GFN1-xTB (tight binding) gives GaB₄N₃P₂ (space group No. 160) (+1% (0001) biaxial strain) a calculated VBM–CBM gap of 0.72 eV.
HSE06@PBE gives monoclinic InGaO₃ (+1.5% (010) biaxial strain) a calculated VBM–CBM gap of 3.22 eV. In experiments on unstrained InGaO3 (β-Ga2O3 type, C2/m), the band gap is 3.3 eV (approximate).
r2SCAN+SOC predicts that CdCu₃O₄ (space group No. 6) (under an applied pressure of 15 GPa) has a calculated VBM–CBM gap of 0.00 eV.
LDA predicts that gamma-CuBr (space group No. 216) has a calculated VBM–CBM gap of 0.24 eV. Experimentally, CuBr (F-43m) has a band gap of 2.99 eV (zincblende).